crystal  symmetry  case  functional  remark  mass-weighted lattice relaxation ΔQ between the +1 and 0 charge states [amu^½ Å]  largest atom displacement on changing charge state, +1/0 [Å]
monoclinic HfO2  P21/c  Sr on Hf's site next to interstitial H, net spin 0 μB at charge +1 and 1 μB at charge 0  HSE  one charge is never the lowest (negative U)  5.24  0.55